Computed values

Within HSE, interstitial Cd in CdZnSe2 in P3m1 (remark: further charges may be stable) is found to have a (2+/+) double donor level above the valence band of 1.68 eV, a (2+/+) double donor level below the conduction band of 0.07 eV, a (+/0) donor level above the valence band of 1.73 eV and a (+/0) donor level below the conduction band of 0.02 eV.

Within r²SCAN, a (100)-oriented AgBa surface in Pnma, No. 62 (Ba termination above Ag) is found to have a surface relaxation Δz of the outer Ba atoms (relative to the slab center, outward positive) of -0.10 Å.